platinum in place of an ruthenium atom in amorphous Ru37Ta37N26, average over sites by RPBE on r2SCAN geometries (remark: not checked against measurements; a learned potential made the glass; only 2 sites gave a value; sites were chosen for an easy hop of the host's atom) → vacancy exchange barrier with a neighboring Ru vacancy 1.00 eV
tantalum substituted for silicon at the (114)[1-10] symmetrical tilt grain boundary in C11b-structured WSi2, solute swapped for a Si atom 1.9 Å from the plane of the boundary, one per 0.82 nm² of boundary area by DFT (r2SCAN) (remark: not checked against measurements) → impurity segregation energy with respect to a substitutional lattice site in bulk WSi2 (negative if bound) -0.75 eV
bare AlN(10-10), N atom (in C9H17N2Zr; bonded to 2 C and Zr, and to Al of the surface; one of 2 alike) of reacted ZrCp(NMe2)3 (split into C9H17N2Zr (on Al and N) and C2H6N (on Al)), coverage 0.59 per nm² by PBEsol ΔSCF on r2SCAN+rVV10 geometries (remark: its lab check passed, but had no case like this; other products may be lower) → N 1s binding energy (referenced to the vacuum level of the adsorbate-free surface, calibrated to one measured line) 403.83 eV, XPS chemical shift of N 1s from the substrate component 2.48 eV
clean (001) face of HfO2 in the monoclinic phase, O atom (bonded to 2 O) of intact adsorbed O3, areal coverage of 0.95 per square nanometer by HSE06 ΔSCF on r2SCAN+rVV10 geometries (remark: its lab check passed, but had no case like this; the surface is metastable, as it has a lower form; at best metastable, as a reacted form is lower; a bond of the surface opens; less sure, as electrons probably drifted into a level that the hole pulls down) → O 1s binding energy (referenced to the vacuum level of the adsorbate-free surface, calibrated to one measured line) 540.81 eV, XPS chemical shift of O 1s from the substrate component 4.77 eV
F-covered bixbyite Y2O3(111) with 3.1 F atoms per nm², reaction Y* + 3 F* + CO(g) → Y vacancy + YF3(CO)(g) at a top Y atom (originally bonded to 3 O and 3 F), surface area of 1.94 nm² per cell by rev-vdW-DF2//r2SCAN+rVV10 (remark: not checked against measurements) → energy change of the overall reaction per etched atom 7.34 eV
tetragonal SrTiO3 in I4/mcm, #140, Sc_Ti–Na_Sr complex, charge -1, spin 1/2, about C1 symmetry, nucleus: O with 2 Ti at 1.90 to 2.08 Å and 2 Sr at 2.64 to 2.67 Å, 2.6 Å from the atom with the most spin by hybrid DFT (HSE06) (remark: this charge is never the stable one; some of the distortion may be the host's own) → local p-channel spin population (PAW-sphere projection) 0.099 electrons
elementary step TiBr4(ads) + SiI3(ads) → TiBr3(ads) + SiBrI3(ads) on Si-terminated C49 TiSi2(021) (a < c < b axis setting) by RPBE//rev-vdW-DF2 (remark: an adsorbed state has a lower form, perhaps behind a barrier; the surface itself rearranges; an adsorbate has partly split; close to its periodic image, so may depend on the cell's size; only an estimate, as no saddle converged; further bonds break past the saddle) → E_TS − E_IS, with the reactants adsorbed separately as the initial state 1.70 eV
clean (100) surface of TiN, one impact of a neutral 5 eV F atom, impinging along the normal, 0.1 Å from the highest Ti atom, its line 0.10 Å from an Ti 0.2 Å down and 0.10 Å from an N 2.2 Å down, 0 K slab, depth counted downward from the host's highest atom, negative above it by r2SCAN molecular dynamics (remark: one trajectory, not a mean) → depth of the incident particle at 1 fs -2.91 angstrom, depth of the incident particle at 7.9 fs -2.28 angstrom, depth of the incident particle at 14.3 fs -1.65 angstrom, depth of the incident particle at 20.6 fs -1.18 angstrom, depth of the incident particle at 25.7 fs -1.35 angstrom, depth of the incident particle at 35.4 fs -1.97 angstrom